the first intermediate in the aqueous cleavage of the Ge-N bond of GeF3-NHGe(OH)3 (a cluster model of the oxidised surface of a nitride of Ge) by HF2⁻ (3 further explicit waters, etchant at 1 mol/L, associative path; at this point: adduct) was studied in B3LYP-D4/C-PCM, where its Ge-N distance (bond to the leaving group) equals 1.817 Å, its Ge-O distance (new bond) equals 1.863 Å and its angle between the new bond and the bond to the leaving group equals 123 degrees.